Simulation summary

According to PBE0-D3(BJ)/SMD//B3LYP-D4, H3O⁺-mediated Sn–O bond hydrolysis in Sn(OH)–OSnOH (SnO cluster model) in aqueous solution (3 further explicit waters, etchant at 1 mol/L, hydrolysis) (remark: this method missed its lab check; no saddle was found, so a constrained structure stands in for it; includes the metal's uptake of water; the metal may hold too few waters; forms with a further bridge, which can be much lower, were left out) has a Gibbs energy of the transition state relative to the separated reactants (Sn-O forms and Sn-O breaks, 25 °C) of -68.6 kJ/mol.
At the ωB97M-V/SMD//B3LYP-D4 level, the aqueous cleavage of the Zn-O bond of Zn(OH)(H2O)2-OZn(OH)(H2O)2 (a cluster model of an oxide of In, Ga, Zn or Sn, such as IGZO or ITO) by water (helped by NH3) (3 further explicit waters, etchant at 1 mol/L, hydrolysis) (remark: this method missed its lab check; includes the metal's uptake of water; the metal may hold too few waters; forms with a further bridge, which can be much lower, were left out) shows a free energy change from the separate reactants to the Zn-O bond-breaking transition state at 25 °C of 19.2 kJ/mol.
According to ωB97M-V/SMD//B3LYP-D4, the aqueous cleavage of the Ge-H bond of GeH2(SiH3)-H (a cluster model of SiGe) by F⁻ (3 further explicit waters, etchant at 1 mol/L, direct path with no adduct) (remark: this method missed its lab check) has a Gibbs energy of the transition state relative to the separated reactants (Ge-F forms, Ge-O forms, Ge-H breaks and H transfer, 25 °C) of 169.9 kJ/mol.
According to PBE0-D3(BJ)/SMD//B3LYP-D4, the aqueous cleavage of the Hf-O bond of Hf(OH)3-OY(OH)2(H2O) (a cluster model of doped or mixed HfO2) by water (3 further explicit waters, in pure water, hydrolysis) (remark: this method missed its lab check; includes the metal's uptake of water; the metal may hold too few waters; forms with a further bridge, which can be much lower, were left out) has a free energy change from the separate reactants to the Hf-O bond-breaking transition state at 25 °C of -40.8 kJ/mol and a Gibbs energy ΔG of the post-reactive complex relative to the reactants at infinite separation (25 °C) of -62.3 kJ/mol.
At the PBE0-D3(BJ)/SMD//B3LYP-D4 level, the aqueous cleavage of the Cd-Se bond of Cd(OH)(H2O)2-SeH (a cluster model of CdSe) by acid hydrolysis with H3O⁺ (3 further explicit waters, etchant at 1 mol/L, hydrolysis) (remark: this method missed its lab check; a structure keeps a stray imaginary mode; includes the metal's uptake of water; the metal may hold too few waters) shows a Gibbs energy of the transition state relative to the separated reactants (2 Cd-O bonds form and Cd-Se breaks, 25 °C) of 6.6 kJ/mol.
According to r2SCAN-D4/SMD//B3LYP-D4, the oxidative reaction of CH3C(O)OOH with the Ge–Ge linkage of GeH(GeH3)2–GeH3 (a molecular model of germanium) in aqueous medium (3 further explicit waters, etchant at 1 mol/L, one-step oxidation) (remark: this method missed its lab check) has a Gibbs energy of the transition state relative to the separated reactants (2 Ge-O bonds form, Ge-Ge breaks, O-O breaks and H transfer, 25 °C) of 89.4 kJ/mol.
According to r2SCAN-D4/SMD//B3LYP-D4, the aqueous cleavage of the Si-Cl bond of Si(SiH3)3-Cl (a cluster model of silicon after a halogen's etch) by OH⁻ (2 further explicit waters, etchant at 1 mol/L, direct path with no adduct) (remark: this method missed its lab check; no saddle was found, so a constrained structure stands in for it) has a free energy of activation (ΔG‡) measured from the separate reactants for Si-Cl bond rupture accompanied by Si-O bond formation and hydrogen transfer at 25 °C of 33.7 kJ/mol.
According to LC-ωPBE-D3(BJ)/SMD//B3LYP-D4, the aqueous cleavage of the Al-O bond of Al(OH)2(H2O)-OSi(OH)3 (a cluster model of a silicate of Al) by water (helped by NH3) (3 further explicit waters, etchant at 1 mol/L, hydrolysis) (remark: this method missed its lab check; includes the metal's uptake of water; the metal may hold too few waters; forms with a further bridge, which can be much lower, were left out) has a transition-state Gibbs energy measured from the separated reactants, for breaking of the Al-O bond and transfer of H, 25 °C of 28.8 kJ/mol.